First-principles data

Q: What does DFT (r2SCAN) give for CaNiGa (No. 129)?
A: The ω_p is 4.28 eV, the square root of the mean-square Fermi velocity is 4.44 ×10⁵ m/s, the ρ_0λ product is 12.5 ×10⁻¹⁶ Ω m², the minimum plasma frequency is 2.94 eV, the max. plasma freq. is 4.81 eV and the electrical resistivity times electron mean free path (ρ·λ) for transport along the best axis is 9.89 ×10⁻¹⁶ Ω m².

Task: estimate the r2SCAN + SOC result for Co₂₄Pt₅ (No. 217).
Answer: spin magnetisation 1.62 T

Task: estimate the r2SCAN shifted to the HSE06 gap + SOC result for half-Heusler LiMgBi.
Answer: long-wavelength limit of the optical refractive index n_∞ 3.28, optical permittivity ε_opt 10.8, refractive index n (λ = 589 nm) 3.93, photon energy hν at the 1 per micron onset of direct absorption 0.72 eV, calculated blueshift of the absorption onset from the bandgap 0.17 eV and photon energy hν at the 10 per micron onset of direct absorption 2.00 eV

Q: What does DFT (r2SCAN) give for AgBiCr₄O₁₄ (No. 79)?
A: The V_zz(Cr) is 2.92 ×10²¹ V/m², the η of the EFG at Cr is 0.28, the magnitude of C_Q(Cr) is 10.6 MHz and the highest zero-field quadrupole resonance frequency of the Cr nuclei is 5.37 MHz.

Q: What does DFT (r2SCAN) give for Mg₉Si₅ (No. 167)?
A: The E(VB) − E(VB−1) is 0.24 eV.

Task: estimate the DFT (r2SCAN) result for CaCo₂N₂ (No. 140).
Answer: imaginary part of the dielectric constant due to interband transitions at 3 eV 9.0 and imaginary part of the dielectric constant due to interband transitions at 5 eV 4.9

Q: What does DFT (r2SCAN) give for Ni9AlSi2 (P4/mmm)?
A: The ω_p is 2.24 eV, the square root of the mean-square Fermi velocity is 1.77 ×10⁵ m/s, the ρ_0λ product is 21.2 ×10⁻¹⁶ Ω m², the minimum plasma frequency is 2.04 eV, the max. plasma freq. is 2.33 eV and the electrical resistivity times electron mean free path (ρ·λ) for transport along the best axis is 19.6 ×10⁻¹⁶ Ω m².

Q: What does r2SCAN+rVV10 give for GeP₂Se₆ (No. 146)?
A: The elastic stiffness constant C11 is 78.7 GPa, the elastic stiffness constant C12 is 20.2 GPa, the elastic stiffness constant C13 is 1.9 GPa, the elastic stiffness constant C33 is 32.9 GPa, the elastic stiffness constant C44 is 6.8 GPa and the elastic stiffness constant C14 is -0.7 GPa.

Q: What does r2SCAN shifted to the HSE06 gap give for Ra2LuPuO6 (Fm-3m)?
A: The long-wavelength limit of the optical refractive index n_∞ is 2.04, the optical permittivity ε_opt is 4.17, the refractive index n (λ = 589 nm) is 2.09, the Abbe number is 29, the photon energy hν at the 1 per micron onset of direct absorption is 3.04 eV and the calculated blueshift of the absorption onset from the bandgap is 0.02 eV.

Q: What does DFT (r2SCAN) give for TiCu₄ZnAl₂ (No. 123)?
A: The real part of the dielectric constant at a wavelength of 633 nm is -2.9 and the ε_2 at 633 nm is 21.

Task: estimate the DFT (r2SCAN) result for C40 VSi₂.
Answer: imaginary part of the dielectric constant due to interband transitions at 3 eV 14 and imaginary part of the dielectric constant due to interband transitions at 5 eV 27

Q: What does DFT (r2SCAN) give for MgAg₆Sb (No. 123)?
A: The imaginary part of the dielectric constant due to interband transitions at 0.5 eV is 71, the imaginary part of the dielectric constant due to interband transitions at 0.75 eV is 48, the imaginary part of the dielectric constant due to interband transitions at 1 eV is 40, the imaginary part of the dielectric constant due to interband transitions at 1.25 eV is 31, the imaginary part of the dielectric constant due to interband transitions at 1.5 eV is 19 and the imaginary part of the dielectric constant due to interband transitions at 2 eV is 14.

Task: estimate the DFT (r2SCAN) result for MgIrGa (No. 24).
Answer: ρλ along the worst axis 34.3 ×10⁻¹⁶ Ω m²

Task: estimate the DFT (r2SCAN) result for LaGa₆ (No. 125).
Answer: spectral width of the indefinite-permittivity range 0.00 eV and mean ε2 over 800–2500 nm (interband only, no Drude term) 46

Task: estimate the DFT (r2SCAN) result for Ti₂MoC₃ (No. 62).
Answer: d_NN(Mo–C) 2.08 Å and d_NN(Ti–C) 2.14 Å

Q: What does DFT (r2SCAN) give for TiNbIn (No. 12)?
A: The imaginary part of the dielectric constant due to interband transitions at 3 eV is 18 and the imaginary part of the dielectric constant due to interband transitions at 5 eV is 11.

Task: estimate the r2SCAN+rVV10 result for La₄PtSe₃ (No. 65).
Answer: d_NN(La–Pt) 2.92 Å and d_NN(La–Se) 3.02 Å

Task: estimate the DFT (r2SCAN) result for Sc₅Co (No. 12).
Answer: elastic stiffness constant C11 123 GPa, elastic stiffness constant C12 32.4 GPa, elastic stiffness constant C13 27.7 GPa, elastic stiffness constant C22 128 GPa, elastic stiffness constant C23 39.2 GPa and elastic stiffness constant C33 99.6 GPa

Task: estimate the r2SCAN+rVV10 result for Ba₂BiAlTe₅ (No. 36).
Answer: d_NN(Al–Te) 2.58 Å, d_NN(Bi–Te) 2.97 Å and d_NN(Ba–Te) 3.45 Å

Task: estimate the r2SCAN+U result for Fr₂NaCeI₆ (No. 225).
Answer: Ce 5d PDOS per atom integrated over occupied states 1.8, Ce 4f PDOS per atom integrated over occupied states 1.2, cerium 4f band centre (filled states only, valence band top at zero) -0.11 eV, I 5p PDOS per atom integrated over occupied states 5.5 and iodine 5p band centre (filled states only, valence band top at zero) -1.56 eV

Task: estimate the DFT (r2SCAN) result for Cu₆TaVSe₈ (No. 115).
Answer: selenium 4p band centre (filled states only, valence band top at zero) -3.40 eV

Task: estimate the r2SCAN shifted to the HSE06 gap result for Na₃Cr₃TiS₈ (No. 166).
Answer: refractive index at 589 nm (E ⊥ c) 2.84 and index of refraction along c at a wavelength of 589 nm 2.65

Q: What does r2SCAN+rVV10 give for SnSbAs (No. 44)?
A: The elastic stiffness constant C44 is 13.1 GPa, the elastic stiffness constant C55 is 10.0 GPa and the elastic stiffness constant C66 is 64.5 GPa.

Task: estimate the DFT (r2SCAN) result for SrPdAuGe₂ (No. 119).
Answer: formation energy from the elements -0.6 eV per atom